With r²SCAN+rVV10, we obtain for the etch step (*Si)(*SiH)2Si(CH3) + H2O(g) → (*Si)(*SiH)Si(CH3)(OH) + *SiH2 (H2O breaking the Si-Si chain bond) on Si(110) surface with each topmost Si atom bonded to one H atom (A_cell = 1.25 nm²) a ZPE(TS) − ZPE(adsorbed reactant) of -0.08 eV, a ZPE correction to the transition-state energy relative to the separated reactants of -0.05 eV, a ZPE correction to E_ads (before reaction) of 0.03 eV and a change in zero-point energy from the separated reactants to the product of 0.05 eV.

Calculations on the reaction O-GaEt2* + N2O → O-GaEt(OEt)* + N2 (oxidant's insertion; following O-H* + GaEt3 → O-GaEt2* + C2H6; the grafted Ga is bonded to one O and one OH of the surface) on (101) surface of α-cristobalite SiO2 with 4.9 Q³ silanols per nm² (A_cell = 1.63 nm²) with r²SCAN+rVV10 yield a ΔE_ZPE for the forward barrier from the adsorbed state of -0.10 eV, a zero-point energy correction to the transition-state energy relative to the separated reactants of -0.09 eV, a ZPE correction to E_ads (before reaction) of 0.01 eV and a zero-point vibrational energy (ZPVE) correction to the energy of reaction, from separated reactants to separated products of -0.02 eV.

Calculations on the reaction AsH3(g) + Cl* → AsH2* + HCl(g) (exchange with a surface group; the two bonds swap partners) at a surface Ge atom on Cl-covered Ge(001)-2×1 (2.56 nm² cell) with r²SCAN+rVV10 (remark: the saddle covers only a later part of the step) yield a zero-point correction to Ea from the adsorbed state of -0.01 eV and a zero-point energy correction to the transition-state energy relative to the separated reactants of 0.01 eV.

Calculations on the etch step (*N)2SiCl2 + HCl(g) → (*N)SiCl3 + *NH (HCl breaking the Si-N back bond; once the site has reacted with 1 HCl; the site also has a dative bond to *NH2) on (0001) surface of β-Si3N4 terminated by Cl (6.0 nm⁻²) and NH (6.0 nm⁻²) (A_cell = 1.50 nm²) with r²SCAN+rVV10 (remark: other bonds change too; the saddle covers only a later part of the step) yield a zero-point correction to the activation barrier (from the start of the path) of 0.15 eV and a ZPE correction to the transition-state energy relative to the separated reactants of 0.04 eV.